Simulation summary

- Cr₂TeO₆(001) surface (space group P4₂/mnm), t_film = 9.1 Å: r²SCAN+rVV10 CBM depth below vacuum 5.7 eV
- FrAt (space group Pm-3m), neutral Fr interstitial, 32-atom cell: RS-DDH (remark: doubtful: the k-mesh, or the interpolation on it, may be too coarse) theoretical widest band gap in the vicinity of the Fermi level 3.176 eV
- Pd3Cu3In2 (space group Pmmm), Ag substituting for Pd (site 2 of 3), 1 in 12: GGA-PBEsol D(E) averaged from about 0.4 eV below to about 0.4 eV above EF 0.332 states/eV per atom
- YZr₂Pt₉ (space group P4/mmm), hafnium on the zirconium site (HfZr), sublattice concentration 1/4: r²SCAN a 4.044 Å, lattice constant c 12.13 Å, mean dopant–neighbour distance over the 12 closest atoms 2.834 Å, relative change in volume per atom -0.185 %
- NiBiO₄(110) surface (space group I4₁md), t_film = 9.5 Å: HSE highest spin magnetic moment among all atomic sites 1.043 μ_B
- Y₂Sc₃AlN₆ (space group Pm), phosphorus on the nitrogen site (PN) (site 1 of 6), sublattice concentration 1/12: MS0 theoretical widest band gap in the vicinity of the Fermi level 0.673 eV, theoretical E_LUMO − E_HOMO 0.673 eV
- Mg4GaSn (space group P4/mmm), (101) surface, 7.6 Å film: HSE workfunction 3.9 eV
- SbP (space group P-1): r²SCAN+D3(BJ) a 3.192 Å, lattice parameter b 5.597 Å, lattice constant c 6.108 Å
- BaPdInSn2 (space group I4mm), (100) surface, 7.3 Å film: HSE workfunction 3.7 eV
- Hf₅AlSn₂ (space group C2/c): r²SCAN D(E) averaged from about 0.4 eV below to about 0.4 eV above EF 0.758 states/eV per atom
- AgAu₃Cd₂O₈ (space group P-1): r²SCAN hole conductivity effective mass (directional harmonic mean) 2.399 m_0, formation energy referenced to the I41/a phases of Ag₂CdO₄ and Au₂CdO₄ -3.685 meV/atom
- K2Ni3Se4 (space group Fddd), (010) surface, 5.2 Å film: GGA-PBEsol γ_surf 0.7 J/m2
- CuHg₂GaTe₄ (space group I-42m): HSE theoretical band gap 0.5 eV
- Ga₄TeSeS₂ (space group Pm), sheet, 1L nanosheet: DFT-LDA (remark: doubtful: it includes the strain energy of another functional's geometry) E_f -0.5 eV/atom
- Pd₃CuZn(110) surface (space group Cmcm), t_film = 7.9 Å: PET-OMat-S (machine-learned potential) γ_surf 1.5 J/m2
- Y3SnC (space group R-3m), O substituting for C, 1 in 7: DFT-LDA D(E) averaged from about 0.4 eV below to about 0.4 eV above EF 0.494 states/eV per atom